Calculated properties

r2SCAN+rVV10 gives the (001) surface of TmBi2O4Cl (P4/mmm) (remark: may be polar) a surface energy of 1.2 J/m2.
r2SCAN+rVV10 gives SnPd5Mn2(110) surface (Pbam) a surface energy of 1.8 J/m2.
r2SCAN predicts that MgSrCl4(112) surface (I4_1/a) has a surface energy of 0.3 J/m2.
r2SCAN+rVV10 predicts that molybdenum hexafluoride(210) surface (Pnma) has a surface energy of 0.1 J/m2.
r2SCAN predicts that MgSi23(100) surface (Pm-3n) has a surface energy of 1.1 J/m2.
r2SCAN predicts that ordered Zr0.2Ti0.8C(101) surface (C2/m) has a surface energy of 1.7 J/m2.
r2SCAN gives Au3Tm3Sb4(321) surface (I-43d) (remark: may be polar) a surface energy of 1.0 J/m2.
r2SCAN predicts that Zn2Cu4Dy(211) surface (I4/mmm) has a surface energy of 1.5 J/m2.
r2SCAN predicts that Zn5Sr(101) surface (Pnma) has a surface energy of 0.9 J/m2.
r2SCAN predicts that Nb3Si(321) surface (I-4) has a surface energy of 2.4 J/m2.
r2SCAN predicts that HfSr2S4(021) surface (Pbam) has a surface energy of 0.5 J/m2.
r2SCAN+rVV10 predicts that ThBa2Se4(111) surface (Pbam) has a surface energy of 0.6 J/m2.